DFT results

| crystal | symmetry | case | theory | result |
|---|---|---|---|---|
| BeB₂C₄ | Cm | - | G0W0@r2SCAN, with spin-orbit coupling where it matters, averaged at 300 K, over all directions | mean G₀W₀ electron effective mass 0.31 m_0 |
| PdS₂ | R3̄m | - | G0W0@r2SCAN, with spin-orbit coupling where it matters, averaged at 300 K, over all directions | mean G₀W₀ electron effective mass 0.48 m_0 |
| YPSe₄ | P1̄ | - | G0W0@r2SCAN, with spin-orbit coupling where it matters, averaged at 300 K, over all directions | mean G₀W₀ electron effective mass 0.80 m_0 |
| Na4CdP2 | R-3m | - | G0W0@r2SCAN, with spin-orbit coupling where it matters, averaged at 300 K, over all directions | mean G₀W₀ electron effective mass 0.22 m_0 |
| SrPdO3 | Pnma | start: r²SCAN, carriers: electrons | G0W0@r2SCAN, with spin-orbit coupling where it matters, averaged at 300 K, over all directions | mean G₀W₀ electron effective mass 1.43 m_0 |
| alpha-GeTe | R3m | - | G0W0@r2SCAN, with spin-orbit coupling where it matters, averaged at 300 K, over all directions | mean G₀W₀ electron effective mass 0.17 m_0 |
| HfNiGe | F4̄3m | - | G0W0@r2SCAN, with spin-orbit coupling where it matters, averaged at 300 K, over all directions | mean G₀W₀ electron effective mass 0.93 m_0 |
| LiBeP | P6₃mc | start: r²SCAN, carriers: both | G0W0@r2SCAN, with spin-orbit coupling where it matters, averaged at 300 K, over all directions | mean G₀W₀ electron effective mass 0.42 m_0; G₀W₀ mean hole effective mass mh* 0.30 m_0 |
| Rb₂BiTaO₆ | Fm3̄m | - | G0W0@r2SCAN, with spin-orbit coupling where it matters, averaged at 300 K, over all directions | mean G₀W₀ electron effective mass 0.27 m_0 |
| V₂O₅ | Ama2 | - | G0W0@r2SCAN, with spin-orbit coupling where it matters, averaged at 300 K, over all directions | mean G₀W₀ electron effective mass 1.14 m_0 |
| Pb₃BiAuS₅ | Cm | start: r²SCAN, carriers: electrons | G0W0@r2SCAN, with spin-orbit coupling where it matters, averaged at 300 K, over all directions | mean G₀W₀ electron effective mass 0.37 m_0 |
| K₂Pd₃Te₄ | Fddd | start: r²SCAN, carriers: electrons | G0W0@r2SCAN, with spin-orbit coupling where it matters, averaged at 300 K, over all directions | mean G₀W₀ electron effective mass 0.55 m_0 |
| TlYTe₄ | P4/mcc | - | G0W0@r2SCAN, with spin-orbit coupling where it matters, averaged at 300 K, over all directions | mean G₀W₀ electron effective mass 0.43 m_0 |
| 2H-WSe₂ | - | start: r²SCAN, carriers: electrons | G0W0@r2SCAN, with spin-orbit coupling where it matters, averaged at 300 K, over all directions | mean G₀W₀ electron effective mass 0.53 m_0 |
| ZnPdO₃ | R3c | start: r²SCAN, carriers: electrons | G0W0@r2SCAN, with spin-orbit coupling where it matters, averaged at 300 K, over all directions | mean G₀W₀ electron effective mass 1.19 m_0 |
| NaSc₂AsS₂ | R3m | start: r²SCAN, carriers: electrons | G0W0@r2SCAN, with spin-orbit coupling where it matters, averaged at 300 K, over all directions | mean G₀W₀ electron effective mass 0.55 m_0 |
| ZrSeS | P3m1 | - | G0W0@r2SCAN, with spin-orbit coupling where it matters, averaged at 300 K, over all directions | mean G₀W₀ electron effective mass 0.71 m_0 |